First-principles data

compound; system; method; lowest optical phonon at the zone centre (negative if imaginary) [cm⁻¹]; mean electronic relative permittivity; long-wavelength refractive index (mean over directions); birefringence (extraordinary less ordinary index)
ilmenite-type zinc metatitanate; (0001)-plane biaxial strain: +2.4%, cell clamped out of plane; r²SCAN+D3(BJ)-ATM; 121.3; 5.344; 2.312; -0.259